Computed values

compound & method & remark & result \\
\hline
P63/mmc Ru(10-10) on Ibam Ba2ZnBi2(110) & r2SCAN+rVV10 & this method failed a lab check: work of separation & work of separation 1.66 J/m^2 \\
Ta (110)/Sr$_2$TiO$_4$ (001) interface & r2SCAN+rVV10 & this method failed a lab check: a work of adhesion's change between two substrates & work of separation 1.55 J/m^2; work of adhesion (limited to the metal's work of cohesion) 1.55 J/m^2; Young contact angle θ$_Y$ 117 degrees \\
P21/m ZrTe3(001) on Fm-3m MgO(100) & r2SCAN+rVV10 & this method failed a lab check: work of separation & work of separation 0.378 J/m^2 \\
Ti (0001) (P6$_3$/mmc)/GaSe (0001) (P6$_3$/mmc), coincidence cell 2 & r2SCAN+rVV10 & this method failed a lab check: work of separation & work of separation 1.97 J/m^2 \\
CdS (0001)A (P6$_3$mc)/Al$_2$O$_3$ (0001) (R$\bar{3}$c) & r2SCAN+rVV10 & - & work of separation 1.08 J/m^2; d$_{min}$ (film–substrate) 2.33 Å; dipole-induced potential shift at the interface -0.223 eV \\
CaI$_2$ (0001) (P$\bar{3}$m1)/Mg$_3$Sb$_2$ (0001) (P$\bar{3}$m1), coincidence cell 2 & r2SCAN+rVV10 & - & work of separation 0.193 J/m^2; d$_{min}$ (film–substrate) 3.24 Å; dipole-induced potential shift at the interface -0.350 eV \\
F-43m GaSb(110) on Pm-3m KMnF3(110), fit 2 & r2SCAN+rVV10 & - & work of separation 0.700 J/m^2; d$_{min}$ (film–substrate) 2.04 Å; dipole-induced potential shift at the interface 0.834 eV \\
TiN (100) (Fm$\bar{3}$m)/KBiS$_2$ (10$\bar{1}$4) (R$\bar{3}$m) & r2SCAN+rVV10 & this method failed a lab check: work of separation & work of separation 0.888 J/m^2 \\
Ce (111)/K-ended KMgF$_3$ (001) interface & r2SCAN+rVV10 & this method failed a lab check: a work of adhesion's change between two substrates & work of separation 0.450 J/m^2; work of adhesion (limited to the metal's work of cohesion) 0.453 J/m^2; Young contact angle θ$_Y$ 133 degrees \\
NaBr (100) (Fm$\bar{3}$m)/Tl$_2$O (0001) (R$\bar{3}$m) & r2SCAN+rVV10 & - & work of separation 0.230 J/m^2; d$_{min}$ (film–substrate) 3.81 Å; dipole-induced potential shift at the interface -0.0736 eV \\
BiVO$_4$ (010) (C2/c)/K$_2$S$_3$ (010) (Cmc2$_1$) & r2SCAN+rVV10 & - & work of separation 0.610 J/m^2; d$_{min}$ (film–substrate) 2.63 Å; dipole-induced potential shift at the interface 0.908 eV \\
InOCl homobilayer & r2SCAN+rVV10 & - & work of separation 0.205 J/m^2; interfacial shear stiffness 17.9 GPa/nm; interlayer gap d$_{gap}$ (nucleus to nucleus) 2.49 Å \\
MgF$_2$ (101) (P4$_2$/mnm)/GeO$_2$ (101) (P4$_2$/mnm), coincidence cell 2 & r2SCAN+rVV10 & - & work of separation 2.40 J/m^2; d$_{min}$ (film–substrate) 1.98 Å; dipole-induced potential shift at the interface -0.890 eV \\
PbSe (110) (Fm$\bar{3}$m)/ZrO$_2$ (110) (Pca2$_1$) & r2SCAN+rVV10 & - & work of separation 0.804 J/m^2; d$_{min}$ (film–substrate) 2.33 Å; dipole-induced potential shift at the interface 0.668 eV \\
Ti (10$\bar{1}$1) (P6$_3$/mmc)/Ge (100) (Fd$\bar{3}$m) & r2SCAN+rVV10 & this method failed a lab check: work of separation & work of separation 3.18 J/m^2 \\
P42/nmc HfO2(101) on Fm-3m Rb2TeCl6(111) & r2SCAN+rVV10 & - & work of separation 0.463 J/m^2; d$_{min}$ (film–substrate) 2.75 Å; dipole-induced potential shift at the interface 1.50 eV \\
TaB$_2$ (10$\bar{1}$2) (P6/mmm)/CdF$_2$ (111) (Fm$\bar{3}$m), coincidence cell 3 & r2SCAN+rVV10 & this method failed a lab check: work of separation & work of separation 1.42 J/m^2 \\
Re (0001) (P6$_3$/mmc)/MoO$_2$ (010) (P2$_1$/c) & r2SCAN+rVV10 & - & work of separation 3.17 J/m^2; d$_{min}$ (film–substrate) 2.08 Å; Φ(film) − Φ(substrate) -1.13 eV \\
HoMg (110) (Pm$\bar{3}$m)/CoSi$_2$ (110) (Fm$\bar{3}$m) & r2SCAN+rVV10 & - & work of separation 3.88 J/m^2; d$_{min}$ (film–substrate) 2.66 Å; Φ(film) − Φ(substrate) -1.24 eV \\
K$_2$SiF$_6$ (110) (Fm$\bar{3}$m)/CsPbBr$_3$ (010) (Pnma) & r2SCAN+rVV10 & - & work of separation 0.286 J/m^2; d$_{min}$ (film–substrate) 2.78 Å; dipole-induced potential shift at the interface -0.0630 eV \\
Ti$_2$GaN (0001) (P6$_3$/mmc)/AlN (0001)A (P6$_3$mc), coincidence cell 2 & r2SCAN+rVV10 & this method failed a lab check: work of separation & work of separation 4.69 J/m^2 \\
P63/mmc Mg(0001) on Fm-3m Co2FeAl(110), fit 2 & r2SCAN+rVV10 & - & work of separation 2.38 J/m^2; d$_{min}$ (film–substrate) 2.48 Å; Φ(film) − Φ(substrate) -1.01 eV \\
HfSiS (001) (P4/nmm)/FePt (001) (P4/mmm) & r2SCAN+rVV10 & - & work of separation 2.05 J/m^2; d$_{min}$ (film–substrate) 2.25 Å; Φ(film) − Φ(substrate) 0.170 eV \\
HfO$_2$ (100) (Pca2$_1$)/BaTe (100) (Fm$\bar{3}$m) & r2SCAN+rVV10 & - & work of separation 0.853 J/m^2; d$_{min}$ (film–substrate) 2.81 Å; dipole-induced potential shift at the interface 1.04 eV \\